When AuCuAg₅ in P2/m, monoclinic is calculated with vdW-DF (remark: doubtful: it includes the strain energy of another functional's geometry), the ΔH_mix relative to Ag₅Cu₂ (R3̄m) and Ag₅Au₂ (R3̄m) is -15.67 meV/atom.